Computed values

| Crystal | Symmetry | Case | Theory | Remark | Result |
|---|---|---|---|---|---|
| bare Mo(110) | - | full inhibitor layer of isopropanol (bound by iPrOH → C3H7O* + ½ H2), 1.54 nm² cell, 3.9 molecules per nm² | r²SCAN+rVV10 | the full layer's count is a toss-up | mean interatomic distance of the O-Mo bonds to the surface 2.21 Å; mean Bader charge of the largest adsorbed fragment of a molecule -0.70 e; change in the cell's dipole moment from the uninhibited surface (positive if its positive end points outward) 1.82 e Å |
| one molybdenum atom replacing silicon in the outermost plane of the silicon-terminated (111) face of TiSi₂ in the C54 structure | - | lattice constants ordered a < b < c | rev-vdW-DF2 | the clean surface is partly reconstructed | Mo z-coordinate relative to the top atoms of the clean slab (positive towards vacuum) -0.06 Å; off-site relaxation distance of molybdenum 0.21 Å; closest molybdenum–silicon contact distance 2.39 Å; closest molybdenum–titanium contact distance 2.47 Å; Bader charge on Mo -0.39 e; maximum host-atom displacement 0.21 Å |
| α-gallia | - | Na_Ga | DD-RSH-CAM | - | zero-phonon line energy E_ZPL for capture of an electron by the defect with charge -1 3.60 eV; dFC (electron capture, initial charge state -1) 1.40 eV; average phonon energy ⟨ħω⟩ for electron trapping at a defect of charge -1 61 meV; Huang–Rhys factor (lower bound) for electron capture in the -1 charge state 22.9; classical NMP barrier (e⁻ capture, initial charge state -1) 0.86 eV; free-to-bound emission peak (radiative electron capture, initial q = -1) 2.20 eV |
| monoclinic HfO2 | P21/c | As on O's site, in its lowest form at each charge | DD-r²SCAN | not checked against measurements | relaxation volume (charge state -1, electron reservoir at the VBM) 7.0 Å3; charge-state -1 relaxation volume, Fermi level pinned to the conduction band edge 5.8 Å3; linear strain dependence of the formation energy under in-plane biaxial tension on (001), defect charge -1, Fermi level pinned at the valence band edge -406 meV/%; dE_f/dε (uniaxial stress ∥ [100], tensile ε > 0, q = -1, EF = E_VBM) -72 meV/% |
| NbCl5 adsorbed on bare Cu(111) | - | coverage 1.14 per nm², intact | vdW-DF2 | the same calculation in r2SCAN+rVV10 missed its lab check | E_ads (negative for stable adsorption) -0.71 eV |
| HfZrO₄ (hafnium zirconate) | Cmmm | Wᵢ | DD-RSH-CAM | a lower state may be missing; this method missed its lab check on levels | zero-phonon line energy E_ZPL for capture of an electron by the defect with charge +5 3.27 eV; dFC (electron capture, initial charge state +5) 1.09 eV; average phonon energy ⟨ħω⟩ for electron trapping at a defect of charge +5 84 meV; Huang–Rhys factor (lower bound) for electron capture in the +5 charge state 13.0; classical NMP barrier (e⁻ capture, initial charge state +5) 1.09 eV; free-to-bound emission peak (radiative electron capture, initial q = +5) 2.18 eV |
| amorphous SiO₂ with a surface OH density of 4.1 nm⁻² | - | etch step (*O)SiCl3 + HCl(g) + H2O(g) → *OH + H2O(g) + SiCl4(g) (HCl breaking the last Si-O back bond, with H2O as the proton's relay; once the site has reacted with 2 HCl), Si center, neighbors before reaction O (1.61 Å), Cl (2.01 Å), Cl (2.03 Å) and Cl (2.04 Å), scission of the 1.61 Å bond, 1.45 nm² cell | transition-state theory on RPBE//r²SCAN+rVV10 | r2SCAN+rVV10 missed its lab check on barriers; a proton is already shared or passed in the adsorbed state; one patch of a glass that a learned potential made; one site of one small amorphous model; the products lie above the transition state; the surface is metastable, as it has a lower form | log10 of the forward rate constant (s⁻¹) at 25 °C, starting from the adsorbed reactant -16.9; log10 of the forward rate constant (s⁻¹) at 250 °C, starting from the adsorbed reactant -4.5 |
| gas-phase dissociative electron attachment e⁻ + ZnMe(OCH2CF3) → Zn(OCH2CF3)⁻ + CH3 | - | - | PBE0-D3(BJ)//ωB97X-D3(BJ) | not checked against measurements | thermochemical threshold Eth(0 K) 1.12 eV |
| clean W(110) | - | reaction Hf(NEtMe)4 → Hf(NEtMe)3* + NEtMe* (Hf(NEtMe)4 = tetrakis(ethylmethylamido)hafnium) at a full inhibitor layer of ethanol (bound by EtOH → C2H5O* + ½ H2; 6.7 per nm²), supercell area 1.48 nm², p_gas = 10 Pa | transition-state theory on rev-vdW-DF2//r²SCAN+rVV10 | not checked against measurements; from a constrained structure, not a true saddle; the inhibitors move aside, over an unknown barrier; with estimated vibrations | log10 of the rate constant from the adsorbed state in s⁻¹ at 250 °C -46.1 |
| amorphous InZnO_x (In/Zn = 1/3) | - | O atom (neighbours Zn at 1.93 Å (which has 4 O), Zn at 1.98 Å (4 O), Zn at 2.05 Å (4 O), In at 2.22 Å (6 O); 2.14 Å from the defect) at an O vacancy (charge +2; the missing O was bonded to 3 In and 1 Zn; nearest metals Zn at 1.7 Å, In at 2.6 Å, In at 2.7 Å, In at 2.8 Å and Zn at 3.2 Å), 1 eV line broadening, absolute energy scale set by the measured peak of ZnO | LAK with a full core hole on r²SCAN geometries | such values missed their lab check; a learned potential made the glass; includes a lasting rearrangement of the glass | O K-edge onset energy (σ = 0.25 Mb) 531.51 eV; O K-edge absorption centroid position in the 528–548 eV window 538.65 eV; E_peak (O K-edge XAS, peak 1 of 2) 534.0 eV; photon energy of O K-edge absorption peak 2 of 2 541.7 eV |
| porous carbon-doped oxide (SiCOH) with a methyl-to-silicon ratio of 2:3 (Si₂₇C₁₈O₄₅H₅₄ supercell) | - | one Cl2 molecule, bottleneck geometry for a single cell: centre to nearest atom of the empty glass 2.71 Å, shortest guest–glass separation Cl···H 2.78 Å | r²SCAN+rVV10 | not checked against measurements; the glass is a bond-switching model; for the intact gas, which may also react with the glass; what the saddle joins is unconfirmed; the barrier is only a lower bound for its path | permeation barrier (highest point on the lowest-barrier path through the glass, relative to the free gas) -0.31 eV; ETS − E_min for diffusion (TS: highest point of the easiest path through the glass, min: lowest-energy site) 0.18 eV; zero-point energy correction to the permeation barrier 0.02 eV |
| gaseous GaMe2(StBu) | - | name: (tert-butanethiolato)dimethylgallium | binary-encounter-Bethe (BEB) theory on Hartree-Fock orbitals with an ωB97M-V threshold | not checked against measurements | electron-impact total ionization cross section (TICS) at 10 eV 0.330 Å²; electron-impact total ionization cross section (TICS) at 12 eV 1.26 Å²; electron-impact total ionization cross section (TICS) at 15 eV 3.29 Å²; electron-impact total ionization cross section (TICS) at 20 eV 8.57 Å²; electron-impact total ionization cross section (TICS) at 30 eV 16.0 Å²; electron-impact total ionization cross section (TICS) at 50 eV 22.0 Å² |